{"compound": "Mg2IrPt", "space_group": "P4/mmm", "method": "r²SCAN", "unscreened plasma energy of free electrons [eV]": 6.44, "least unscreened plasma energy over polarisations [eV]": 5.44, "lowest plasmon [eV]": 16.71, "plasmonic quality −ε1/ε2 at 633 nm": 0.56, "sunlight absorbed by an opaque piece [%]": 31, "daylight through a 10 nm film [%]": 26}
{"compound": "IrFe₇", "space_group": "P4/mmm", "method": "r²SCAN", "unscreened plasma energy of free electrons [eV]": 5.15, "least unscreened plasma energy over polarisations [eV]": 5.06, "lowest plasmon [eV]": 16.13, "plasmonic quality −ε1/ε2 at 633 nm": 0.10, "sunlight absorbed by an opaque piece [%]": 39, "daylight through a 10 nm film [%]": 22}
{"compound": "Ga₄Mg₇Ba₃", "space_group": "C2/m", "method": "r²SCAN", "unscreened plasma energy of free electrons [eV]": 2.78, "least unscreened plasma energy over polarisations [eV]": 2.35, "lowest plasmon [eV]": 10.94, "plasmonic quality −ε1/ε2 at 633 nm": 0.35, "sunlight absorbed by an opaque piece [%]": 39, "daylight through a 10 nm film [%]": 28}
{"compound": "AlPdRuSc", "space_group": "Pmmm", "method": "r²SCAN", "unscreened plasma energy of free electrons [eV]": 2.96, "least unscreened plasma energy over polarisations [eV]": 2.77, "lowest plasmon [eV]": 15.56, "sunlight absorbed by an opaque piece [%]": 45, "daylight through a 10 nm film [%]": 24, "width of hyperbolic range [eV]": 0.00}
{"compound": "Ir₃Ge₂P₂", "space_group": "P2₁/c", "method": "r²SCAN", "unscreened plasma energy of free electrons [eV]": 3.19, "least unscreened plasma energy over polarisations [eV]": 2.46, "lowest plasmon [eV]": 21.90, "sunlight absorbed by an opaque piece [%]": 51, "daylight through a 10 nm film [%]": 26, "width of hyperbolic range [eV]": 0.00}
{"compound": "AlNi₄Ti₃", "space_group": "P4/mmm", "method": "r²SCAN", "unscreened plasma energy of free electrons [eV]": 4.33, "least unscreened plasma energy over polarisations [eV]": 4.11, "lowest plasmon [eV]": 15.89, "sunlight absorbed by an opaque piece [%]": 46, "daylight through a 10 nm film [%]": 27, "width of hyperbolic range [eV]": 0.00}
{"compound": "RhV₂Ti", "space_group": "F4̄3m", "method": "r²SCAN", "unscreened plasma energy of free electrons [eV]": 4.19, "lowest plasmon [eV]": 10.00, "sunlight absorbed by an opaque piece [%]": 37, "daylight through a 10 nm film [%]": 11, "mean interband ε2 from 800 to 2500 nm": 49}
{"compound": "Ba5LaS6", "space_group": "C2/m", "method": "r2SCAN+rVV10", "unscreened plasma energy of free electrons [eV]": 2.42, "least unscreened plasma energy over polarisations [eV]": 2.28, "lowest plasmon [eV]": 1.16, "interband onset [eV]": 3.26, "width of clear window above plasmon [eV]": 2.10, "sunlight absorbed by an opaque piece [%]": 77}
{"compound": "B2 MgLa", "space_group": "Pm3̄m", "method": "r²SCAN", "unscreened plasma energy of free electrons [eV]": 3.58, "lowest plasmon [eV]": 4.86, "width of clear window above plasmon [eV]": 0.00, "plasmonic quality −ε1/ε2 at 633 nm": 0.55, "sunlight absorbed by an opaque piece [%]": 39, "daylight through a 10 nm film [%]": 29}
{"compound": "SnGaPd₆Ba₂", "space_group": "C2/m", "method": "r²SCAN", "unscreened plasma energy of free electrons [eV]": 3.10, "least unscreened plasma energy over polarisations [eV]": 2.69, "lowest plasmon [eV]": 10.14, "sunlight absorbed by an opaque piece [%]": 47, "daylight through a 10 nm film [%]": 25, "width of hyperbolic range [eV]": 0.00}
{"compound": "Al₆ZnCa₂", "space_group": "C2/m", "method": "r²SCAN", "unscreened plasma energy of free electrons [eV]": 4.82, "least unscreened plasma energy over polarisations [eV]": 4.15, "lowest plasmon [eV]": 13.45, "plasmonic quality −ε1/ε2 at 633 nm": 0.36, "sunlight absorbed by an opaque piece [%]": 31, "daylight through a 10 nm film [%]": 14}
{"compound": "Tb2RuB6", "space_group": "Pbam", "method": "r²SCAN", "unscreened plasma energy of free electrons [eV]": 1.67, "least unscreened plasma energy over polarisations [eV]": 1.27, "lowest plasmon [eV]": 19.59, "sunlight absorbed by an opaque piece [%]": 54, "daylight through a 10 nm film [%]": 23, "width of hyperbolic range [eV]": 0.00}
{"compound": "Hf₃N₂", "space_group": "P3̄m1", "method": "r²SCAN", "unscreened plasma energy of free electrons [eV]": 3.58, "least unscreened plasma energy over polarisations [eV]": 3.41, "lowest plasmon [eV]": 15.89, "sunlight absorbed by an opaque piece [%]": 44, "daylight through a 10 nm film [%]": 23, "width of hyperbolic range [eV]": 0.00}
{"compound": "Pd₃Zr₂Si₄", "space_group": "Cmce", "method": "r²SCAN", "unscreened plasma energy of free electrons [eV]": 3.05, "least unscreened plasma energy over polarisations [eV]": 2.37, "lowest plasmon [eV]": 18.41, "sunlight absorbed by an opaque piece [%]": 47, "daylight through a 10 nm film [%]": 24, "width of hyperbolic range [eV]": 0.00}
{"compound": "Cu₄Ti₃Si₆", "space_group": "I4/mmm", "method": "r²SCAN", "unscreened plasma energy of free electrons [eV]": 3.11, "least unscreened plasma energy over polarisations [eV]": 2.17, "lowest plasmon [eV]": 18.77, "sunlight absorbed by an opaque piece [%]": 43, "daylight through a 10 nm film [%]": 20, "width of hyperbolic range [eV]": 0.00}
{"compound": "Al₂Rh₃Mg", "space_group": "P3̄m1", "method": "r²SCAN", "unscreened plasma energy of free electrons [eV]": 5.11, "least unscreened plasma energy over polarisations [eV]": 4.63, "lowest plasmon [eV]": 19.39, "plasmonic quality −ε1/ε2 at 633 nm": 0.14, "sunlight absorbed by an opaque piece [%]": 42, "daylight through a 10 nm film [%]": 29}